HSE06 on r2SCAN geometries predicts that Mo-doped SnO2 (P42/mnm, 6.25% of Sn sites substituted, 1.7×10²¹ cm⁻³) (periodic dopants in charge state q = 0, undoped lattice parameters from r2SCAN, w/o SOC) (remark: not checked against measurements) has a Mo-projected weight of the conduction-band edge of 1.2 % and an energy of the minority-spin conduction band edge relative to the majority-spin edge of 0.019 eV.